Relaxed structures from a DFT study of these cases:
- a 2-atom Ta cluster on α-cristobalite SiO2(101) with 2.4 OSiMe3 and 2.4 OH per nm²
- a single Ta adatom on α-cristobalite SiO2(101) with 2.4 OSiMe3 and 2.4 OH per nm²
- a 3-atom Ta cluster on α-cristobalite SiO2(101) with 2.4 OSiMe3 and 2.4 OH per nm²
- a 4-atom Ta cluster on α-cristobalite SiO2(101) with 2.4 OSiMe3 and 2.4 OH per nm²
- a 5-atom Ta cluster on α-cristobalite SiO2(101) with 2.4 OSiMe3 and 2.4 OH per nm²
- a 6-atom Ta cluster on α-cristobalite SiO2(101) with 2.4 OSiMe3 and 2.4 OH per nm²

They can include metastable forms and reference structures, such as a clean host or a free molecule. Learned potentials proposed many of the starting structures, and made any amorphous part.

A slab (C12H48O64Si36Ta4), relaxed in PBEsol with the first 40 atoms held:
164
Lattice="12.8567 0 0 -2.0524 12.6918 0 0 0 30.6" pbc="T T F"
H 7.08 2.814 2
H 3.353 5.987 2
H -0.375 9.16 2
H 8.755 12.333 2
H 1.73 0.184 2.474
H 10.859 3.357 2.474
H 7.132 6.53 2.474
H 3.405 9.703 2.474
O 5.86 1.102 3.332
O 2.133 4.275 3.332
O 11.262 7.448 3.332
O 7.535 10.621 3.332
Si 6.589 2.542 3.355
Si 2.862 5.715 3.355
Si -0.866 8.888 3.355
Si 8.264 12.061 3.355
Si 2.254 0.294 3.843
O 9.266 0.518 3.774
Si 11.383 3.467 3.843
O 5.539 3.691 3.774
Si 7.656 6.64 3.843
O 1.812 6.864 3.774
Si 3.929 9.813 3.843
O 10.942 10.037 3.774
O 0 2.816 3.898
O 9.129 5.989 3.898
O 5.402 9.162 3.898
O 1.675 12.335 3.898
Si 5.232 0.017 4.345
O 2.383 1.84 4.29
Si 1.505 3.19 4.345
O 11.512 5.013 4.29
Si 10.634 6.363 4.345
O 7.785 8.186 4.29
Si 6.907 9.536 4.345
O 4.058 11.358 4.29
O 7.806 2.577 4.414
O 4.078 5.75 4.414
O 0.351 8.923 4.414
O 9.48 12.096 4.414
Si 9.108 1.721 4.846
Si 1.651 8.066 4.849
O 10.415 2.676 4.883
Si 5.379 4.892 4.86
O 6.687 5.848 4.882
O 2.962 9.017 4.882
Si 10.783 11.229 4.865
O -0.773 12.197 4.882
O 1.569 3.867 5.826
O 10.653 6.992 5.848
O 5.226 0.6 5.865
O 6.937 10.16 5.852
O 8.904 1.11 6.33
O 1.415 7.462 6.329
O 5.187 4.303 6.359
O 10.617 10.598 6.355
O 0.379 2.003 7.153
Si 1.087 3.458 7.315
O 9.491 5.16 7.303
O 5.788 8.308 7.295
Si 4.798 0.245 7.397
Si 10.203 6.615 7.36
Si 6.459 9.782 7.357
O 2.079 11.467 7.439
O 3.611 6.87 7.691
O 11.087 0.584 7.777
Si 9.591 1.212 7.791
Si 5.832 4.376 7.847
Si 2.132 7.533 7.779
Si -1.564 10.709 7.838
O 3.716 1.33 7.931
O 7.327 3.748 7.851
O -0.03 4.481 7.892
O 9.133 7.694 7.932
O -0.098 10.04 7.896
O 5.377 10.851 7.916
Si 12.602 0.939 8.185
O -1.413 12.292 8.195
O 9.732 2.743 8.297
Si 8.836 4.096 8.341
Si 5.061 7.262 8.304
O 2.293 9.041 8.335
O 6.102 0.361 8.354
O 2.31 3.471 8.369
O 5.953 5.907 8.394
O 11.477 6.653 8.358
O 7.706 9.834 8.392
Si 1.395 10.405 8.473
O 8.705 0.351 8.819
O 1.237 6.664 8.808
Si 3.571 2.603 8.922
O 4.905 3.529 8.863
Si -0.115 5.774 8.873
Si 8.967 8.973 8.916
O 10.314 9.901 8.87
Si 5.292 12.157 8.886
O -0.079 1.52 9.732
O 4.973 7.848 9.822
O 8.924 4.604 9.879
H 4.506 8.694 9.937
H 12.312 2.327 10.018
O 1.438 10.902 9.997
H 8.269 5.246 10.206
O 3.298 2.143 10.45
O -0.297 5.313 10.415
H -0.314 8.342 10.366
O 5.113 11.727 10.429
O 8.801 8.544 10.468
H 0.594 11.041 10.59
H 7.54 2.143 10.703
H 10.895 7.865 10.916
H 5.816 1.781 10.988
H 6.822 6.197 11.024
Ta 1.031 0.056 11.204
H 3.81 5.164 11.169
C -0.907 7.973 11.221
C 6.824 1.714 11.423
H 6.387 10.009 11.374
Ta 10.868 10.403 11.476
H 0.859 3.667 11.588
H 2.119 6.986 11.579
H 9.694 0.612 11.675
H 5.233 4.212 11.66
Si -0.254 6.315 11.772
Si 5.253 12.65 11.829
C 4.187 4.446 11.913
C 7.462 6.412 11.899
Si 8.013 8.194 11.922
Si 3.204 2.863 11.979
H 8.297 5.698 11.977
H -0.768 8.706 12.095
H 5.61 8.63 12.18
C 6.512 9.26 12.168
H 6.857 2.345 12.326
C 9.093 0.029 12.395
C 1.397 3.099 12.363
C 1.474 6.612 12.389
H 0.885 2.102 12.507
H 7.518 11.728 12.493
H 10.495 5.38 12.686
H 3.11 11.771 12.672
H 1.945 5.72 12.824
H 6.824 6.239 12.781
H 4.182 4.946 12.896
C 11.531 5.484 13.046
H 3.349 0.741 13.134
H 6.581 9.79 13.13
C 4.141 11.817 13.065
Ta 10.197 12.284 13.054
H 4.953 1.562 13.25
H 1.43 7.394 13.167
H 4.48 10.786 13.248
Ta -0.372 11.296 13.244
C 3.868 1.719 13.279
H 1.284 3.626 13.326
H 11.913 4.473 13.26
H 10.025 7.673 13.327
C 9.231 8.434 13.307
H 9.718 9.459 13.315
H 9.137 0.543 13.372
H 11.519 6.049 13.991
H 4.119 12.348 14.029
H 3.588 2.107 14.272
H 8.679 8.364 14.261

A slab (C12H48O64Si36Ta4), relaxed in rev-vdW-DF2 with the first 40 atoms held:
164
Lattice="12.8567 0 0 -2.0524 12.6918 0 0 0 30.6" pbc="T T F"
H 7.08 2.814 2
H 3.353 5.987 2
H -0.375 9.16 2
H 8.755 12.333 2
H 1.73 0.184 2.474
H 10.859 3.357 2.474
H 7.132 6.53 2.474
H 3.405 9.703 2.474
O 5.86 1.102 3.332
O 2.133 4.275 3.332
O 11.262 7.448 3.332
O 7.535 10.621 3.332
Si 6.589 2.542 3.355
Si 2.862 5.715 3.355
Si -0.866 8.888 3.355
Si 8.264 12.061 3.355
Si 2.254 0.294 3.843
O 9.266 0.518 3.774
Si 11.383 3.467 3.843
O 5.539 3.691 3.774
Si 7.656 6.64 3.843
O 1.812 6.864 3.774
Si 3.929 9.813 3.843
O 10.942 10.037 3.774
O 0 2.816 3.898
O 9.129 5.989 3.898
O 5.402 9.162 3.898
O 1.675 12.335 3.898
Si 5.232 0.017 4.345
O 2.383 1.84 4.29
Si 1.505 3.19 4.345
O 11.512 5.013 4.29
Si 10.634 6.363 4.345
O 7.785 8.186 4.29
Si 6.907 9.536 4.345
O 4.058 11.358 4.29
O 7.806 2.577 4.414
O 4.078 5.75 4.414
O 0.351 8.923 4.414
O 9.48 12.096 4.414
Si 9.106 1.718 4.852
O 10.418 2.674 4.893
Si 5.378 4.889 4.866
O 6.689 5.849 4.892
Si 1.648 8.063 4.856
O 2.964 9.015 4.892
Si 10.781 11.225 4.873
O -0.771 12.195 4.892
O 1.573 3.867 5.829
O 10.654 7.008 5.847
O 5.214 0.627 5.858
O 6.932 10.171 5.852
O 8.894 1.095 6.332
O 1.403 7.443 6.332
O 5.194 4.281 6.361
O 10.612 10.572 6.358
O 0.376 1.989 7.155
Si 1.072 3.455 7.314
O 9.493 5.152 7.277
O 5.777 8.297 7.276
Si 4.768 0.249 7.381
Si 10.189 6.62 7.356
Si 6.436 9.782 7.351
O 2.062 11.456 7.386
O 3.607 6.835 7.692
O 11.086 0.543 7.77
Si 9.592 1.184 7.792
Si 2.128 7.508 7.783
Si -1.574 10.684 7.846
O 3.667 1.315 7.933
O 7.341 3.722 7.873
Si 5.842 4.352 7.851
O -0.057 4.485 7.863
O 9.105 7.693 7.929
O -0.104 10.01 7.929
O 5.335 10.841 7.905
Si 12.6 0.916 8.188
O -1.408 12.27 8.197
O 6.074 0.37 8.34
O 9.755 2.722 8.294
Si 8.862 4.083 8.332
Si 5.062 7.245 8.295
O 2.308 9.027 8.319
O 2.287 3.483 8.386
O 5.964 5.892 8.388
O 11.459 6.661 8.368
O 7.68 9.845 8.397
Si 1.409 10.394 8.448
O 8.688 0.33 8.814
O 1.224 6.654 8.822
Si 3.548 2.597 8.925
O 4.9 3.502 8.856
Si -0.136 5.763 8.869
Si 8.935 8.969 8.927
O 10.291 9.895 8.889
Si 5.257 12.153 8.876
O -0.11 1.516 9.735
O 4.975 7.846 9.813
O 8.987 4.621 9.865
H 4.474 8.672 9.94
H 12.225 2.295 10.007
O 1.512 10.931 9.963
H 8.337 5.265 10.187
O -0.315 5.273 10.404
O 5.058 11.745 10.424
O 3.282 2.15 10.465
H 7.487 2.159 10.532
H -0.388 8.327 10.471
O 8.73 8.521 10.471
H 0.709 11.092 10.577
H 5.777 1.853 10.921
H 6.766 6.147 10.919
H 10.803 7.805 10.898
H 3.627 5.24 10.962
Ta 1.093 0.128 11.3
C 6.801 1.785 11.308
C -1.024 7.897 11.263
H 6.267 9.943 11.293
H 5.127 4.412 11.439
H 9.651 0.715 11.582
H 0.816 3.629 11.589
Ta 10.877 10.494 11.553
C 4.084 4.599 11.732
H 2.008 6.993 11.677
Si 7.275 0.037 11.787
Si -0.349 6.237 11.789
C 7.318 6.376 11.844
Si 7.904 8.152 11.901
Si 3.203 2.965 11.954
H 8.128 5.649 12.013
H 6.897 2.463 12.171
H -0.951 8.57 12.166
C 6.443 9.281 12.151
C 9.073 0.13 12.316
H 5.529 8.692 12.313
C 1.395 3.133 12.38
H 7.519 11.845 12.418
C 1.346 6.623 12.474
H 0.918 2.139 12.597
H 10.398 5.213 12.581
H 4.095 5.165 12.676
H 6.597 6.232 12.664
H 3.086 11.876 12.676
C 11.409 5.335 12.999
H 1.842 5.788 12.979
H 6.606 9.91 13.038
C 4.114 11.95 13.07
H 11.804 4.33 13.208
H 1.227 7.441 13.205
Ta 10.325 12.338 13.223
H 9.135 0.655 13.285
H 3.602 0.949 13.298
C 3.979 1.987 13.336
H 5.074 1.977 13.332
H 1.284 3.709 13.313
C 9.077 8.324 13.343
H 4.458 10.933 13.308
Ta -0.244 11.284 13.274
H 9.869 7.565 13.353
H 9.553 9.331 13.404
H 11.33 5.872 13.956
H 4.085 12.531 14.003
H 3.64 2.425 14.29
H 8.483 8.199 14.267

A slab (C12H48O64Si36Ta5, net moment 1 μB), relaxed in r2SCAN+rVV10 with the first 40 atoms held:
165
Lattice="12.8567 0 0 -2.0524 12.6918 0 0 0 30.6" pbc="T T F"
H 7.08 2.814 2
H 3.353 5.987 2
H -0.375 9.16 2
H 8.755 12.333 2
H 1.73 0.184 2.474
H 10.859 3.357 2.474
H 7.132 6.53 2.474
H 3.405 9.703 2.474
O 5.86 1.102 3.332
O 2.133 4.275 3.332
O 11.262 7.448 3.332
O 7.535 10.621 3.332
Si 6.589 2.542 3.355
Si 2.862 5.715 3.355
Si -0.866 8.888 3.355
Si 8.264 12.061 3.355
Si 2.254 0.294 3.843
O 9.266 0.518 3.774
Si 11.383 3.467 3.843
O 5.539 3.691 3.774
Si 7.656 6.64 3.843
O 1.812 6.864 3.774
Si 3.929 9.813 3.843
O 10.942 10.037 3.774
O 0 2.816 3.898
O 9.129 5.989 3.898
O 5.402 9.162 3.898
O 1.675 12.335 3.898
Si 5.232 0.017 4.345
O 2.383 1.84 4.29
Si 1.505 3.19 4.345
O 11.512 5.013 4.29
Si 10.634 6.363 4.345
O 7.785 8.186 4.29
Si 6.907 9.536 4.345
O 4.058 11.358 4.29
O 7.806 2.577 4.414
O 4.078 5.75 4.414
O 0.351 8.923 4.414
O 9.48 12.096 4.414
Si 9.104 1.727 4.825
Si 5.374 4.892 4.847
Si 1.648 8.063 4.848
O 10.413 2.67 4.864
O 6.68 5.843 4.864
O 2.951 9.018 4.867
Si 10.776 11.237 4.852
O -0.771 12.183 4.865
O 5.292 0.619 5.844
O 1.597 3.806 5.835
O 10.69 7.011 5.825
O 6.879 10.126 5.864
O 8.873 1.141 6.3
O 5.162 4.291 6.329
O 1.44 7.466 6.333
O 10.557 10.669 6.349
O 9.461 5.126 7.114
O 0.511 1.869 7.213
Si 4.837 0.234 7.339
Si 1.121 3.363 7.308
Si 10.177 6.567 7.289
O 2.111 11.449 7.302
O 5.735 8.308 7.367
Si 6.441 9.759 7.384
O 11.091 0.638 7.635
Si 9.604 1.245 7.727
O 3.723 1.288 7.837
O 7.312 3.743 7.772
O -0.034 4.38 7.788
Si 5.82 4.362 7.803
O 3.558 6.906 7.829
Si 2.058 7.486 7.826
O 9.104 7.632 7.842
O -0.155 10.157 7.781
Si -1.672 10.711 7.839
O 5.407 10.845 7.999
Si 8.819 4.122 8.21
Si 12.55 0.94 8.259
O 9.703 2.771 8.261
O 5.922 5.884 8.331
O 11.411 6.512 8.324
O 7.734 9.793 8.35
Si 1.347 10.423 8.278
O 6.078 0.303 8.364
O 2.333 3.433 8.372
Si 5.041 7.251 8.387
O 2.111 9.014 8.381
O -1.598 12.217 8.428
O 8.721 0.374 8.735
O 4.921 3.472 8.803
Si -0.182 5.63 8.804
O 1.135 6.569 8.775
O 10.313 9.777 8.818
Si 3.6 2.543 8.853
Si 8.963 8.883 8.862
Si 5.326 12.188 8.899
O 12.474 1.628 9.723
O 8.908 4.786 9.687
H 12.197 2.549 9.798
O 1.387 11.016 9.825
H 8.308 5.508 9.901
O 5.077 7.769 9.902
H 1.088 11.92 9.997
O 3.4 1.956 10.334
O -0.397 5.011 10.276
O 8.704 8.335 10.343
H 4.352 8.221 10.407
O 5.234 11.97 10.493
H 8.082 2.475 10.566
H -0.317 7.908 10.753
H 10.267 0.604 10.945
H 6.393 2.092 10.9
H 10.79 7.652 10.873
H 6.324 9.852 11.042
H 6.645 6.141 11.094
H 3.419 4.918 11.162
C 7.408 2.035 11.303
C -1.119 7.508 11.385
Ta 2.245 9.729 11.617
Si 7.909 0.279 11.679
H 0.777 3.065 11.68
H 4.951 4.249 11.712
Si -0.73 5.737 11.744
C 9.762 0.13 11.787
Si 7.966 8.116 11.807
H 8.033 11.778 11.825
Si 3.193 2.531 11.887
C 3.878 4.272 11.918
H 9.977 4.55 11.873
C 7.299 6.385 11.935
H 8.073 5.624 12.044
H 1.645 5.837 12.031
C 6.539 9.31 11.959
H 1.045 1.374 12.076
H 7.455 2.666 12.195
H 5.695 8.609 12.199
C 1.385 2.392 12.284
H -1.101 8.117 12.289
C 10.815 4.704 12.555
H 10.118 0.615 12.701
H 11.227 3.722 12.806
C 0.834 5.732 12.77
H 6.67 6.346 12.832
H 6.754 9.988 12.792
H 3.961 0.388 12.879
H 5.228 1.621 12.938
H 3.746 4.733 12.905
C 4.157 1.454 13.046
Ta 2.772 7.627 13.027
H 9.68 9.388 13.077
Ta 4.267 9.919 13.104
C 9.129 8.455 13.217
H 1.196 2.599 13.34
H 4.054 12.192 13.275
C 5.136 12.437 13.325
H 1.017 4.841 13.366
H 9.849 7.655 13.383
H 10.445 5.154 13.479
H 0.782 6.612 13.453
H 5.697 11.633 13.838
H 7.246 0.575 14.036
H 3.89 1.681 14.082
H 8.525 8.554 14.125
Ta 1.62 9.68 14.072
Ta 3.655 8.721 15.175

A slab (C12H48O64Si36Ta5, net moment 1 μB), relaxed in r2SCAN+rVV10 with the first 40 atoms held:
165
Lattice="12.8567 0 0 -2.0524 12.6918 0 0 0 30.6" pbc="T T F"
H 7.08 2.814 2
H 3.353 5.987 2
H -0.375 9.16 2
H 8.755 12.333 2
H 1.73 0.184 2.474
H 10.859 3.357 2.474
H 7.132 6.53 2.474
H 3.405 9.703 2.474
O 5.86 1.102 3.332
O 2.133 4.275 3.332
O 11.262 7.448 3.332
O 7.535 10.621 3.332
Si 6.589 2.542 3.355
Si 2.862 5.715 3.355
Si -0.866 8.888 3.355
Si 8.264 12.061 3.355
Si 2.254 0.294 3.843
O 9.266 0.518 3.774
Si 11.383 3.467 3.843
O 5.539 3.691 3.774
Si 7.656 6.64 3.843
O 1.812 6.864 3.774
Si 3.929 9.813 3.843
O 10.942 10.037 3.774
O 0 2.816 3.898
O 9.129 5.989 3.898
O 5.402 9.162 3.898
O 1.675 12.335 3.898
Si 5.232 0.017 4.345
O 2.383 1.84 4.29
Si 1.505 3.19 4.345
O 11.512 5.013 4.29
Si 10.634 6.363 4.345
O 7.785 8.186 4.29
Si 6.907 9.536 4.345
O 4.058 11.358 4.29
O 7.806 2.577 4.414
O 4.078 5.75 4.414
O 0.351 8.923 4.414
O 9.48 12.096 4.414
Si 9.104 1.722 4.839
Si 5.377 4.894 4.84
Si 1.647 8.07 4.833
O 10.411 2.671 4.865
O 6.682 5.844 4.864
O 2.957 9.014 4.864
Si 10.779 11.231 4.854
O -0.779 12.196 4.866
O 10.672 6.999 5.831
O 6.978 10.171 5.831
O 5.25 0.612 5.852
O 1.495 3.798 5.855
O 8.907 1.129 6.323
O 5.179 4.294 6.321
O 1.407 7.475 6.305
O 10.62 10.605 6.336
O 9.737 5.014 7.244
O 5.917 8.201 7.156
Si 10.309 6.524 7.328
Si 6.539 9.684 7.305
O 2.126 11.406 7.305
Si 4.852 0.179 7.364
O 0.562 1.893 7.386
Si 1.182 3.389 7.388
O 3.668 6.913 7.528
O 7.435 3.816 7.621
O 11.13 0.629 7.68
Si 2.184 7.517 7.715
Si 9.605 1.151 7.775
Si 5.918 4.341 7.755
O -0.082 10.044 7.836
Si -1.592 10.608 7.823
O 5.419 10.682 7.895
O 3.79 1.228 7.978
O 9.167 7.48 7.955
O 0.079 4.353 8.082
Si 5.117 7.225 8.169
O 6.172 0.212 8.299
Si 12.602 0.844 8.286
O 2.522 3.479 8.274
Si 8.901 4.064 8.254
O 5.945 5.851 8.344
O 11.621 6.608 8.261
O 2.278 9.013 8.314
O 7.791 9.695 8.318
O 9.652 2.642 8.398
Si 1.418 10.395 8.361
O -1.54 12.134 8.366
O 8.775 0.168 8.734
O 1.37 6.575 8.728
O 5.115 3.382 8.759
O 10.359 9.683 8.782
Si 5.352 12.004 8.827
Si 3.722 2.569 8.873
Si -0.011 5.759 8.887
Si 9.01 8.803 8.886
O 4.989 7.878 9.645
O 8.854 4.691 9.746
H 4.564 8.738 9.731
O 1.491 11.02 9.837
O 12.557 1.337 9.87
H 8.49 5.574 9.857
H -0.357 8.461 9.962
H 12.202 2.209 10.083
O 3.468 2.248 10.423
O 8.718 8.325 10.387
H 0.716 11.193 10.438
O 5.172 11.549 10.355
O -0.221 5.555 10.471
H 6.041 1.663 10.823
H 7.794 1.867 10.833
H 4.295 5.252 10.933
C -0.521 8.336 11.034
H 2.429 7.245 11.088
H 11.257 8.503 11.163
C 6.944 1.489 11.411
H 5.626 4.196 11.409
H 1.249 4.116 11.492
H 0.117 9.113 11.52
H 6.19 9.632 11.491
C 4.628 4.539 11.691
H 7.306 5.779 11.749
Si 0.089 6.684 11.675
Ta -1.517 12.656 11.667
Si 5.165 12.378 11.8
Si 3.474 3.084 11.859
H 5.645 8.002 11.881
Si 8.108 8.11 11.913
C 1.897 6.971 12.002
H 7.634 12.44 11.98
H 9.037 5.783 12.107
C 6.384 8.766 12.122
H 2.884 11.539 12.104
H 6.886 2.091 12.321
C 1.744 3.563 12.29
C 8.094 6.293 12.305
H 1.175 2.64 12.484
H 2.417 6.134 12.462
H 4.709 5.079 12.638
Ta -1.296 10.352 12.646
H 1.955 7.825 12.687
C 3.783 11.551 12.745
C 6.806 12.232 12.665
H 4.652 1.098 12.785
H 9.307 10.091 12.779
H 4.028 10.501 12.921
H 10.965 6.046 13.01
C 9.223 9.024 13.094
H 6.982 11.253 13.109
Ta 0.63 12.257 13.075
C 4.101 1.942 13.21
H 1.718 4.164 13.202
C -0.818 6.116 13.188
H 10.207 8.538 13.228
H 6.242 9.062 13.165
H 7.862 6.166 13.367
H 8.913 0.281 13.467
H -0.469 5.131 13.503
H 3.558 11.999 13.716
H 3.256 1.607 13.859
H 4.8 2.436 13.891
H -0.655 6.822 14.006
H 8.794 9.049 14.098
Ta 0.41 0.008 14.192
Ta -0.287 10.701 14.874

A slab (C12H48O64Si36Ta5, net moment 1 μB), relaxed in r2SCAN+rVV10 with the first 40 atoms held:
165
Lattice="12.8567 0 0 -2.0524 12.6918 0 0 0 30.6" pbc="T T F"
H 7.08 2.814 2
H 3.353 5.987 2
H -0.375 9.16 2
H 8.755 12.333 2
H 1.73 0.184 2.474
H 10.859 3.357 2.474
H 7.132 6.53 2.474
H 3.405 9.703 2.474
O 5.86 1.102 3.332
O 2.133 4.275 3.332
O 11.262 7.448 3.332
O 7.535 10.621 3.332
Si 6.589 2.542 3.355
Si 2.862 5.715 3.355
Si -0.866 8.888 3.355
Si 8.264 12.061 3.355
Si 2.254 0.294 3.843
O 9.266 0.518 3.774
Si 11.383 3.467 3.843
O 5.539 3.691 3.774
Si 7.656 6.64 3.843
O 1.812 6.864 3.774
Si 3.929 9.813 3.843
O 10.942 10.037 3.774
O 0 2.816 3.898
O 9.129 5.989 3.898
O 5.402 9.162 3.898
O 1.675 12.335 3.898
Si 5.232 0.017 4.345
O 2.383 1.84 4.29
Si 1.505 3.19 4.345
O 11.512 5.013 4.29
Si 10.634 6.363 4.345
O 7.785 8.186 4.29
Si 6.907 9.536 4.345
O 4.058 11.358 4.29
O 7.806 2.577 4.414
O 4.078 5.75 4.414
O 0.351 8.923 4.414
O 9.48 12.096 4.414
Si 9.107 1.726 4.833
Si 5.376 4.891 4.85
Si 1.65 8.065 4.844
Si 10.765 11.233 4.845
O 10.415 2.67 4.864
O 6.684 5.839 4.863
O 2.949 9.026 4.867
O -0.772 12.174 4.87
O 1.549 3.793 5.846
O 10.749 6.974 5.831
O 5.31 0.601 5.854
O 6.892 10.172 5.857
O 8.897 1.144 6.314
O 5.17 4.285 6.33
O 1.461 7.474 6.331
O 10.433 10.641 6.31
O 9.535 5.039 7.123
O 0.461 1.834 7.208
O 5.791 8.257 7.168
O 1.995 11.451 7.217
Si 4.794 0.201 7.326
Si 1.079 3.328 7.319
Si 10.218 6.499 7.274
Si 6.461 9.716 7.363
O -0.248 10.037 7.55
O 9.096 7.548 7.744
O 11.05 0.602 7.768
Si 9.556 1.203 7.779
O 3.716 1.288 7.816
O 7.315 3.773 7.806
Si 5.813 4.37 7.814
Si 2.073 7.496 7.825
Si 11.111 10.626 7.77
O -0.065 4.331 7.868
O 3.588 6.986 7.854
Si 1.193 10.409 8.13
O 5.413 10.738 8.083
Si 12.561 0.871 8.276
Si 8.832 4.113 8.257
O 5.896 5.891 8.334
Si 5.111 7.314 8.31
O 7.744 9.686 8.35
O 5.98 0.15 8.416
O 9.628 2.709 8.365
O 2.307 3.403 8.363
O 11.412 6.489 8.361
O 2.024 9.041 8.384
O -1.607 12.127 8.364
O 8.62 0.299 8.713
O 1.156 6.55 8.738
Si 3.585 2.536 8.845
O 4.902 3.47 8.801
Si -0.162 5.624 8.839
Si 8.967 8.744 8.826
O 10.301 9.678 8.79
Si 5.253 12.086 8.961
O 8.95 4.823 9.711
O 5.306 8.1 9.684
O 1.002 10.961 9.679
O -0.213 1.516 9.758
H 7.346 2.326 9.835
H 8.771 5.768 9.807
H 12.362 2.427 9.894
H 1.009 11.901 9.9
O 3.366 1.92 10.309
O 8.774 8.037 10.255
O -0.301 5.117 10.361
H 4.575 8.152 10.39
O 5.201 12.067 10.618
H 6.827 6.041 10.744
H -0.149 8.096 10.709
H 8.201 12.548 10.651
H 7.531 10.372 10.822
C 7.229 2.192 10.909
Ta 2.23 9.477 10.944
H 10.218 1.58 10.968
H 10.984 7.781 10.968
H 6.155 2.167 11.1
C 9.881 0.61 11.343
H 7.644 3.074 11.401
C -0.886 7.692 11.421
Si 8.022 0.631 11.519
H 6.102 9.951 11.627
H 3.834 4.632 11.718
C 6.834 6.546 11.716
H 5.637 6.666 11.725
Si 7.909 8.08 11.721
C 7.247 9.821 11.723
H 0.943 3.162 11.774
Si -0.394 5.946 11.808
H 2.012 6.324 11.779
Si 3.213 2.224 11.938
H 0.877 1.438 12.136
Ta 3.754 10.735 12.193
H 10.362 0.445 12.309
H 4.981 0.611 12.348
H 5.206 3.676 12.252
H -0.845 8.324 12.31
C 1.41 2.364 12.356
C 4.125 3.789 12.352
H 10.316 4.876 12.365
H 7.213 5.802 12.436
C 1.308 6.055 12.597
Ta 3.313 8.044 12.641
H 7.653 10.399 12.568
H 1.365 12.524 12.653
C 3.987 0.759 12.787
C 11.292 4.953 12.852
H 11.685 3.939 12.971
H 1.667 5.147 13.079
H 9.72 7.049 13.094
C 9.117 7.955 13.135
H 9.792 8.814 13.156
C 7.7 0.517 13.355
H 1.28 2.594 13.418
H 3.922 4.088 13.385
H 1.255 6.856 13.356
Ta 5.462 9.536 13.477
Ta 5.351 7.153 13.571
H 6.667 0.437 13.695
H 8.09 1.471 13.741
H 11.155 5.375 13.849
H 6.217 12.415 13.843
H 4.115 0.919 13.859
H 8.56 7.944 14.077
